Calculated properties

When MgZnGa in No. 186 is calculated with r²SCAN, the ρ is 5.05 g/cm^3, the ΔE vs. competing phases is 36 meV atom⁻¹, the cohesive energy per atom is 2.13 eV atom⁻¹ and the total DOS at the Fermi energy is 0.31 per eV per atom.

We ran r²SCANh on Cs<sub>2</sub>LiTaO<sub>4</sub> in No. 70 (remark: without LO-TO splitting) and found that its ω<sub>max</sub>(Γ) is 851 cm⁻¹.